DFT results

1. Ga8TeSe4S3 (P3m1), Pb substituting for Ga (site 1 of 8), 1 in 24: rVV10 computed energy separation between the highest filled and lowest empty states 0.000 eV
2. Ca-Y-Pd-In compound CaYPd₄In₂ (#187), Sc substitutional on Ca (ScCa), 1 in 4: PET-MAD-S 1.6 (machine-learned potential) energy of substitution -0.1 eV
3. In₂Ga₃AlP₄Sb₂ (#8): AM05 (remark: doubtful: it includes the strain energy of another functional's geometry) E_form -0.2 eV/atom
4. Y-Cu-Al compound Y₃Cu₂Al (#123): DFT (LDA) (remark: doubtful: it includes the strain energy of another functional's geometry) E_form -0.3 eV/atom
5. niobium tungsten ruthenium oxide NbWRu₂O₈ (#47), neutral vacancy on the Ru sublattice (VRu) (site 2 of 2), 36-atom cell: DFT-r2SCAN average outward relaxation of the first-neighbor shell around the defect 0.169 Å, maximum displacement of a host atom from its unrelaxed position 0.219 Å
6. Rh-Cu-Zn compound Rh₂Cu₂Zn₃ (#166), (0001) surface plane, 18.1 Å film: WC DOS near EF (about ±0.2 eV) 0.506 states/eV per atom
7. Ta-Fe-Ga compound Ta₆FeGa₂ (#189): SevenNet-l3i5 (machine-learned potential) VRH shear modulus G 44.92 GPa, Hill-averaged Young's modulus 123.3 GPa, elastic stiffness c11 208.1 GPa, elastic stiffness c12 121.6 GPa, elastic stiffness c13 143.8 GPa, elastic stiffness c33 219.5 GPa
8. Ga4Al3P7 (I-4m2), Si substituting for P (site 3 of 4), 14.3% Si: HISS computed energy separation between the highest filled and lowest empty states 0.000 eV